Computed values

compound & system & method & remark & initial-state part of the Sb 3d5/2 shift (relative to Sb bonded to 3 N in gaseous Sb(NMe2)3) [eV] \\
\hline
Si(100)-(2×1), with one H on each dimer atom & Sb atom (in C4H12N2Sb; bonded to 2 N, and to Si of the surface) of the adsorbed product of the step Si-H* + Sb(NMe2)3 → Si-Sb(NMe2)2* + HNMe2, coverage 0.85 per nm² & r²SCAN ΔSCF on r²SCAN+rVV10 geometries & not checked against measurements; the product may have lower forms & 0.38 \\